Simulation summary

1. ScYN2 (Pmmn): DFT (PBEsol) minimum optical phonon frequency ω_min at the Γ point (imaginary modes negative) 134.8 1/cm
2. Rb4ZnSb2 (R-3m): r2SCAN meta-GGA ρ_calc 3.230 g cm⁻³, mean nearest-neighbour distance 3.204 Å, lattice parameter a 6.255 Å, c-axis lattice parameter 29.62 Å, first-shell ⟨d⟩ at the Rb site 4.115 Å
3. MnRh2 (C2/m): HSE06 hybrid DFT (remark: not the ground state) net magnetic moment μ 1.4 μ_B/atom
4. Ba2SbZnN (P4/mmm): HSE06 hybrid DFT mean density of states in a window of roughly ±0.2 eV centred on EF 0.326 states/eV per atom